Calculated properties

Formula & Symmetry & Theory & Result \\
\hline
hexagonal MoN2 & #187 & r²SCAN shifted to the HSE06 gap & calculated E_onset − Eg 0.61 eV; E_onset (direct absorption, α = 10/μm) 2.18 eV; absorption coefficient at 589 nm from direct transitions 9.2 per μm; theoretical maximum power conversion efficiency of a 0.5 μm thick solar cell from direct absorption 15.8 % \\
triclinic TiNi4Pt7 & #2 & r2SCAN & n(Ti 3d) per atom summed over filled states 2.8; centre of gravity of the occupied Ti 3d states with respect to the Fermi energy -3.03 eV; n(Ni 3d) per atom summed over filled states 8.7; centre of gravity of the occupied Ni 3d states with respect to the Fermi energy -1.96 eV; n(Pt 5d) per atom summed over filled states 9.0; centre of gravity of the occupied Pt 5d states with respect to the Fermi energy -3.74 eV \\
monoclinic CsUVO6 & #14 & r2SCAN & bulk modulus B0 40 GPa \\
orthorhombic ZrAgZnSn & #47 & r2SCAN & plasma frequency ωp 4.76 eV; rms electron group velocity at EF 7.13 ×10⁵ m/s; ρλ 16.3 ×10⁻¹⁶ Ω m²; smallest intraband plasma frequency 4.08 eV; ωp,max 5.27 eV; ρλ along the most favorable axis 13.1 ×10⁻¹⁶ Ω m² \\